DFT results

formula; space group; functional; mean free path of conduction electrons at 300 K with the r2SCAN meta-GGA [nm]
YB2C2; P4/mbm; phonons alone in r2SCAN, at 300 K; 9.9
AlDyB4; Pbam; phonons alone in r2SCAN, at 300 K; 22.7